crystal & space group & system & functional & remark & result \\
\hline
CoIn$_4$Cu$_5$ & P3m1 & keeping the CoAg$_4$Cu$_5$ lattice & DFT (PBEsol) & doubtful & spin polarisation near the Fermi level -31.87 % \\
Cs$_2$KVBr$_6$ & Fm$\bar{3}$m & - & MS2 & - & spin polarisation near the Fermi level 100 %; largest spin moment on one atom 1.930 μB \\
Zr$_5$Au$_4$Co & P4/mmm & - & r2SCAN meta-GGA & - & spin polarisation near the Fermi level 11.09 %; largest spin moment on one atom 1.461 μB \\
CrAs$_2$Se$_6$ & R3 & - & DFT-LDA & doubtful: the average over energy may be far from the value at the Fermi level itself, and can even change the other way & spin polarisation near the Fermi level 67.43 % \\